## tungsten cluster (n = 4) on a monolayer WS₂ support, lowest form found, unreacted with the surface
r2SCAN+rVV10 results
remark: this method missed its lab check; the intact adatom is only metastable; rests on an intact structure that is metastable against reacting with the surface
binding energy per atom against isolated adatoms (positive if bound): 2.97 eV
energy to detach one atom as an isolated adatom: 5.12 eV

## a 3-atom Ag cluster on Rh(111), lowest form found, unreacted with the surface
PBEsol results
remark: the same calculation in r2SCAN+rVV10 missed its lab check
binding energy per atom against isolated adatoms (positive if bound): 0.18 eV
energy to detach one atom as an isolated adatom: 0.36 eV
energy per atom relative to the bulk metal: 0.12 eV
binding energy per atom against free atoms (positive if bound): 2.97 eV